DFT results

Formula & Method & Remark & Result \\
\hline
Fd$\bar{3}$m YRh$_2$(111)/P$\bar{3}$m1 CaMg$_2$N$_2$(0001) & r²SCAN+rVV10 & this method failed a lab check: work of separation & work of separation 2.04 J/m² \\
Fm$\bar{3}$m Au(111)/R$\bar{3}$m Sr$_3$P$_2$O$_8$(0001) & r²SCAN+rVV10 & this method failed a lab check: work of separation & work of separation 0.530 J/m² \\
I4/mcm Co$_2$B(101)/Im$\bar{3}$m Nb(100) & r²SCAN+rVV10 & - & work of separation 5.10 J/m²; shortest distance across 2.22 Å; contact potential 0.843 eV \\
Im$\bar{3}$m W(110)/R$\bar{3}$m AgScO$_2$(01$\bar{1}$2), lattice match 2 & r²SCAN+rVV10 & this method failed a lab check: work of separation & work of separation 2.44 J/m² \\
Pm$\bar{3}$m Ni$_3$Si(111)/Fm$\bar{3}$m Au(111) & r²SCAN+rVV10 & - & work of separation 2.96 J/m²; shortest distance across 2.43 Å; contact potential -0.246 eV \\
Fm$\bar{3}$m LaH$_2$(111)/Fm$\bar{3}$m PbTe(111) & r²SCAN+rVV10 & this method failed a lab check: work of separation & work of separation 1.33 J/m² \\
R$\bar{3}$m Sb(01$\bar{1}$5)/I4/mmm Pt$_2$Si(100) & r²SCAN+rVV10 & - & work of separation 1.42 J/m²; shortest distance across 2.63 Å; contact potential -1.20 eV \\
P4$_2$/mnm NiF$_2$(100)/Pbcn AlTaO$_4$(010) & r²SCAN+rVV10 & - & work of separation 1.09 J/m²; shortest distance across 1.82 Å; interface dipole 0.959 eV \\